Crystal; Case; Method; Remark; Result
interstitial H at the interface between SiO2 and Si0.5Ge0.5(001) strained to the Si lattice; 4.0 Å into the Si0.5Ge0.5 from interface 2, bonded to 2 Si at charge +1, bonded to 1 Si at charge -1; HISS; "one site in one model; a metastable level in HSE06; its depth differs with its charge; the same calculation in HSE06 missed its lab check"; Fermi level position above the Si0.5Ge0.5 VBM where the stable charge state changes between +1 and 0 0.80 eV
a Ge vacancy with added 3 H near the interface of pseudomorphic Si0.5Ge0.5 on Si(001); 3.5 Å into the Si0.5Ge0.5 from interface 1; HISS; "one site in one model; the same calculation in HSE06 missed its lab check"; Fermi level position above the Si0.5Ge0.5 VBM where the stable charge state changes between 0 and -1 0.55 eV